Computed values

| formula | space group | method | result |
|---|---|---|---|
| Sr2ScPt3As4 | P-4m2 | r2SCAN | ε2 at 3 eV excluding the intraband (Drude) term 12; ε2 at 5 eV excluding the intraband (Drude) term 7.3 |
| AlIn₂Y₂ | P4/mbm, no. 127 | r2SCAN | real part of the dielectric function at 633 nm 0.43; absorptive part ε2 of the complex permittivity for 633 nm light 22 |